crystal; space group; case; method; result; measured
ordered Hf0.8Zr0.2Se2; C2/m, no. 12; -; r²SCAN+D3(BJ); "lattice constant a 6.508 Å; lattice constant b 18.79 Å; lattice constant c 6.202 Å"; -
InTe (indium monotelluride); R-3m, no. 166; -; HSE06+D3; "lattice constant a 4.330 Å; lattice constant c 27.06 Å; density 5.495 g/cm³; mean distance to the nearest neighbour 2.813 Å; mean spacing of the layers 9.021 Å"; InTe (I4/mcm): density 6.29 g/cm³ (298 K)
FeSi2; Cmce; Ag substituting for Fe (site 2 of 2), 1 in 8; r2SCAN meta-GGA; "lattice constant a 10.07 Å; lattice constant b 7.806 Å; lattice constant c 7.880 Å; mean distance from the doped site to its 8 nearest neighbours 2.575 Å; change in volume per atom 5.555 %"; -
HfI4; P2/c; Zr substituting for Hf, 25% Zr; HSE06+D3; "lattice constant a 7.345 Å; lattice constant b 8.725 Å; lattice constant c 7.086 Å; mean distance from the doped site to its 6 nearest neighbours 2.870 Å; change in volume per atom 0.440 %"; -
AlGa2Sr2; C2/m, no. 12; substitutional Cu impurity at the Ga site (9-fold site), 1 in 12; r2SCAN meta-GGA; "lattice constant a 11.42 Å; lattice constant b 4.665 Å; lattice constant c 11.43 Å; mean distance from the doped site to its 2 nearest neighbours 2.538 Å; change in volume per atom -0.601 %"; -
Ga5Rh6Sc; C2/m, no. 12; -; r2SCAN meta-GGA; "lattice constant a 4.284 Å; lattice constant b 12.83 Å; lattice constant c 6.080 Å"; -
AgNi2PdSc4; R-3m, no. 166; -; r2SCAN meta-GGA; "lattice constant a 4.605 Å; lattice constant c 22.59 Å"; -
InNb3; Pm-3n, no. 223; substitutional Hg impurity at the In site, 1 in 8; r2SCAN meta-GGA; "lattice constant a 5.303 Å; mean distance from the doped site to its 12 nearest neighbours 2.969 Å; change in volume per atom -0.199 %"; -